Simulation summary

CoH48Mn8Na7Sr8 (100) [P1]
functional: r2SCAN meta-GGA
surface formation energy: 0.39 J/m2

NbSe3 (001) [P21/m]
functional: r2SCAN+rVV10
surface formation energy: 0.22 J/m2

CuIr2Tm2 (001) [Immm]
functional: r2SCAN meta-GGA
surface formation energy: 1.62 J/m2

Al8AsIn3Sb12 (100) [P1]
functional: r2SCAN meta-GGA
surface formation energy: 0.45 J/m2

CuSb2Y (112) [P4/nmm]
functional: r2SCAN meta-GGA
surface formation energy: 0.77 J/m2

Al3IrZr2 (20-21) [P63/mmc]
functional: r2SCAN meta-GGA
surface formation energy: 1.84 J/m2

Ca8O16PbZn7 (001) [Cm]
functional: r2SCAN meta-GGA
surface formation energy: 0.82 J/m2

Ti3Zn3O [Fd-3m], (311) surface
functional: GGA-PBEsol
surface formation energy: 1.99 J/m2

Pd6Pt3Ga [P21/m], (31-1) surface
functional: r2SCAN meta-GGA
surface formation energy: 1.52 J/m2

In2AsS [P4/mmm], (101) surface
functional: r2SCAN meta-GGA
surface formation energy: 0.41 J/m2

chalcopyrite As2SnZn (103)
functional: r2SCAN meta-GGA
surface formation energy: 0.76 J/m2

BaMgO6Se2 (010) [P21/c]
functional: r2SCAN+rVV10
surface formation energy: 0.55 J/m2

CrGeO5Sm (010) [Pbam]
functional: r2SCAN+U
remark: may be polar
surface formation energy: 1.75 J/m2

hcp Hf (10-10) [P63/mmc]
functional: r2SCAN+rVV10
surface formation energy: 2.29 J/m2

F48GaTi7Zn8 (01-12) [R-3]
functional: r2SCAN meta-GGA
surface formation energy: 0.34 J/m2

Ag2BaMnO8V2 (01-12) [P-3]
functional: r2SCAN+U
surface formation energy: 0.63 J/m2

Cu2CdSiS4 [Pmn21], (010) surface
functional: r2SCAN meta-GGA
surface formation energy: 0.24 J/m2

La3N2 (10-13) [P-3m1]
functional: r2SCAN+rVV10
surface formation energy: 0.82 J/m2

HfN2Ti2 (011) [Immm]
functional: r2SCAN+rVV10
surface formation energy: 2.59 J/m2

CaCo2Si3 (111) [Cmcm], non-spin-polarized
functional: r2SCAN meta-GGA
surface formation energy: 1.55 J/m2

Cu2MgSnSe4 [Pmn21], (010) surface
functional: r2SCAN meta-GGA
surface formation energy: 0.19 J/m2

FeB-type TiSi [Pnma], (110) surface
functional: GGA-PBEsol
surface formation energy: 2.10 J/m2

LiRh2Si2 (201) [P4/mbm]
functional: r2SCAN meta-GGA
surface formation energy: 1.45 J/m2

As4Rb2Zn5 (110) [Cmcm]
functional: r2SCAN meta-GGA
surface formation energy: 0.47 J/m2

SrAl5 [P6/mmm], (10-11) surface
functional: r2SCAN+rVV10
surface formation energy: 1.02 J/m2

SrZr2N3 [Pnma], (010) surface
functional: r2SCAN meta-GGA
surface formation energy: 0.71 J/m2

BrCu2Se (213) [I-42d]
functional: r2SCAN+rVV10
surface formation energy: 0.43 J/m2

Rh4GaGe3 [R3], (01-12) surface
functional: r2SCAN meta-GGA
surface formation energy: 1.33 J/m2

HgSnAs2 [I-42d], (110) surface
functional: r2SCAN+rVV10
surface formation energy: 0.59 J/m2

Y5InTe4 [I4/m], (110) surface
functional: r2SCAN+rVV10
surface formation energy: 0.76 J/m2

La2IrCu3 [Pmmn], (001) surface
functional: r2SCAN meta-GGA
surface formation energy: 1.14 J/m2

Rb3SbS3 [P213], (201) surface
functional: r2SCAN meta-GGA
remark: perhaps lowered by a distortion
surface formation energy: 0.25 J/m2